Computed values

formula; symmetry; case; theory; remark; result
orthorhombic Ba3Ge2Si2; Immm, #71; point defect v_Ge (q = 0), 35-atom host supercell; DFT (PBEsol); -; mean density of states in a window of roughly ±0.4 eV centred on EF 0.598 states/eV per atom
cubic MgLa4Ru; F-43m, #216; point defect Pt_Ru, sublattice concentration 1/4; BEEF-vdW; doubtful: it includes the strain energy of another functional's geometry; substitutional energy -1.57 eV
Sc2SbTe; P4/mmm; (110) surface, 5.8 Å film; hybrid DFT (HSE06); -; calculated band gap Eg 0.00 eV
tetragonal BaGa; I4/mmm, #139; point defect C_i (q = 0), Ba-rich case, periodic cell with 64 atoms; DFT (r2SCAN); -; formation enthalpy 1.25 eV
orthorhombic Mn2Pt6Ni; Fmmm, #69; (001) surface, 11.6 Å thick film; DFT (r2SCAN); not the ground state; "mean density of states in a window of roughly ±0.2 eV centred on EF 0.759 states/eV per atom; spin polarization near EF -7.07 %; largest on-site spin moment 4.276 Bohr magnetons"
cubic ZrCu2Zn; Fm-3m, #225; point defect v_Cu (q = 0), 32-atom host supercell; DFT (r2SCAN); -; "avg. 1NN radial relaxation around the defect (+ outward, − inward) -0.065 Å; largest displacement of a host atom 0.157 Å"
tetragonal Mg3ScNi4; P4/mmm, #123; (110) surface, 6.5 Å thick film; DFT (r2SCAN); -; mean density of states in a window of roughly ±0.2 eV centred on EF 0.560 states/eV per atom
hexagonal Zr2BiAs; P63/mmc, #194; point defect Sb_Bi, sublattice concentration 1/8; rev-vdW-DF2; -; mean density of states in a window of roughly ±0.4 eV centred on EF 0.355 states/eV per atom
ε1-tricopper germanide; -; (001) surface, 13.5 Å thick film; DFT (r2SCAN); -; surface formation energy 1.04 J/m²
Mo2Ir3Co3; P-6m2; -; PBEsol+DMFT; -; "largest long-lived d-shell local moment in the paramagnetic state 0.406 Bohr magnetons; largest instantaneous d-shell moment m_inst 1.772 Bohr magnetons"
VCr2Fe6; Immm; -; DFT (r2SCAN); doubtful; mean bond length at the Fe site for 8-fold coordination 2.500 Å
tetragonal Rh4Ni5; I4/mmm, #139; (100) surface, 7.7 Å thick film; hybrid DFT (HSE06); doubtful: the cells may be in different spin or electronic states, so their differences needn't come from the stated change; "mean density of states in a window of roughly ±0.2 eV centred on EF 0.262 states/eV per atom; spin polarization near EF -20.93 %"